Calculated properties

The (100) surface of BiF3 (Cmcm) (9.5 Å film) was studied in r2SCAN meta-GGA, where its E_vac − E_CBM equals 2.09 eV. Ga3Nb2Ti (P2/m, no. 10) was studied in DFT (PBEsol), where its density of states N(E) averaged over approximately E_F ± 0.4 eV equals 0.484 states/eV per atom. O6ThTiZr(0 1 0) (Cm, no. 8) (7.8 Å film) was studied in DFT (PBEsol), where its valence band maximum below the vacuum level equals 6.13 eV. Within r²SCAN+D3(BJ), InSSe2Y (Cm, no. 8) is found to have an average volume per atom of 27.5 Å3/atom. Within HSE06 hybrid DFT, a neutral Sc vacancy (10-fold site) in Sc8AgGa2 (C2/m) (33-atom cell, from the pure elements) (remark: doubtful: it includes the strain energy of another functional's geometry) is found to have an E_form of 0.29 eV. Within DFT-LDA, a neutral Pd vacancy (V_Pd) (next to 4 Se and 2 Sn) in Pd2Se3Sn (P-3, no. 147) (36-atom cell, from the pure elements) (remark: doubtful: it includes the strain energy of another functional's geometry) is found to have an E_form of 1.23 eV. Within r2SCAN meta-GGA, Al5Pt4Rh(1 1 0) (P4/m, no. 83) (4.8 Å film) is found to have a surface formation energy of 1.79 J/m². Within r2SCAN meta-GGA, BaCa8Sr4 (C2/m, no. 12) is found to have a minimum optical phonon frequency ω_min at the Γ point (imaginary modes negative) of 28.05 cm-1. Neutral interstitial Na (Na_i) in BiHf2NaO6 (Imm2, no. 44) (30-atom cell) was studied in DFT (PBEsol), where its net spin magnetization integrated over the cell equals 0.993 μ_B. Within DFT (PBEsol), H6PtRb2(1 1 0) (Fm-3m, no. 225) (6.0 Å film) is found to have a surface formation energy of 0.19 J/m². Within HSE06 hybrid DFT, Zr substituting for Sc (Zr_Sc) (site 3 of 3) in Al3InN7Sc3 (Cm, no. 8) (1 in 9) is found to have a calculated widest band gap in the vicinity of the Fermi level of 2.406 eV and a calculated E_LUMO − E_HOMO of 0.000 eV. Within DFT (PBEsol), a neutral Cs interstitial in CsKIn2Pb2 (P4mm) (24-atom cell) (remark: doubtful) is found to have a density of states N(E) averaged over approximately E_F ± 0.4 eV of 0.217 states/eV per atom. Hg4Mg2S2SeTe3 (Cm, no. 8) was studied in HSE06 hybrid DFT (remark: doubtful: it includes the strain energy of another functional's geometry), where its enthalpy of mixing ΔH_mix from the P3m1 end members MgHg2STe2 and MgHg2SSe2 equals -2.162 meV atom⁻¹. Within DFT (PBEsol), the (101) surface of Nb4GaGe (P4/mcc) (8.0 Å film) is found to have a surface formation energy of 2.37 J/m². Within r2SCAN meta-GGA, a thin film exposing the (001) face of BiCuO3 (about 13 Å thick (on the ordered crystal's own axes), with As for the outermost Bi) is found to have an E_vac − E_CBM of 5.90 eV. CaO4W(1 0 1) (I4_1/a, no. 88) (14.2 Å film) was studied in HSE06 hybrid DFT, where its surface formation energy equals 0.56 J/m². A neutral S vacancy (V_S) in AsSSc (P4/nmm, no. 129) (48-atom cell) was studied in SOGGA11 (remark: doubtful: the moment doesn't fit the electron count, so bands are partly filled on this k-mesh), where its net spin magnetization integrated over the cell equals 1.146 μ_B and its largest atomic spin magnetic moment equals 0.089 μ_B. A thin film exposing the (100) face of BaInSnZn2 (about 9 Å thick (on the ordered crystal's own axes), with Ag for the outermost In) was studied in r2SCAN meta-GGA, where its work function φ equals 3.25 eV. Within DFT-LDA, a sheet of TiGeTe4 (Cmc21) (2 layers) is found to have a valence band maximum below the vacuum level of 4.80 eV. Al substituting for Sn (Al_Sn) in CdMg3O8Sn2 (C2/m, no. 12) (1 in 4) was studied in HSE06 hybrid DFT (remark: doubtful: it includes the strain energy of another functional's geometry), where its substitutional energy equals -1.37 eV. Within r2SCAN meta-GGA, Au4HfV(1 0 1) (P4/mmm, no. 123) (9.6 Å film) is found to have a work function φ of 4.81 eV. Zr substituting for Hf (Zr_Hf) in BiCuHfS4 (Imma, no. 74) (1 in 4) was studied in HSE06 hybrid DFT, where its substitutional energy equals -0.02 eV. Hg2STe3Zn2 (Cm, no. 8) was studied in DFT (PBEsol), where its arithmetic mean of the Voigt and Reuss shear moduli equals 17.87 GPa, its isotropic Young's modulus in the Voigt–Reuss–Hill (VRH) scheme equals 47.74 GPa, its Poisson's ratio (Hill) equals 0.336, its polycrystalline longitudinal sound velocity equals 3.253 km/s, its speed of sound (shear waves, polycrystal) equals 1.616 km/s and its θ_D from the mean sound velocity equals 176.3 K. Within DFT (PBEsol), FePdNi4 (C2/m) is found to have a polycrystalline longitudinal sound velocity of 6.004 km/s, a speed of sound (shear waves, polycrystal) of 3.185 km/s and a θ_D from the mean sound velocity of 472.3 K. A neutral N interstitial (N_i) in InMgZr2 (I4/mmm, no. 139) (32-atom cell) was studied in HSE06 hybrid DFT, where its density of states N(E) averaged over approximately E_F ± 0.4 eV equals 0.650 states/eV per atom. Within DFT-LDA, the (001) surface of MgAgF4 (P21/c) (8.1 Å film) is found to have a work function φ of 7.21 eV. Within r2SCAN meta-GGA, IrOTi3(1 1 0) (Cmcm, no. 63) (5.7 Å film) is found to have a density of states N(E) averaged over approximately E_F ± 0.4 eV of 0.644 states/eV per atom. Within MS2, CdMgS2(0 1 0) (Pmmn, no. 59) (10.6 Å film) is found to have a valence band maximum below the vacuum level of 5.53 eV. In substituting for Si (In_Si) (site 5 of 5) in CaO5Si2 (P-1, no. 2) (1 in 8) was studied in DFT (PBEsol), where its net spin magnetization integrated over the cell equals 1 μ_B and its largest atomic spin magnetic moment equals 0.431 μ_B. Within HSE06+D3(BJ), P substituting for Te (P_Te) in Hf3S3Se2Te (P3m1, no. 156) (1 in 4) is found to have a substitutional energy of 1.17 eV. The (10-11) surface of Ta7Ni6 (R-3m) (4.2 Å film) was studied in DFT (PBEsol), where its density of states N(E) averaged over approximately E_F ± 0.2 eV equals 1.032 states/eV per atom. A neutral Cd-on-Mg antisite defect (Cd_Mg) (site 1 of 3) in CdMg3O7Zn3 (Cm, no. 8) (28-atom cell, from the pure elements) was studied in DFT (PBEsol), where its E_form equals 3.43 eV.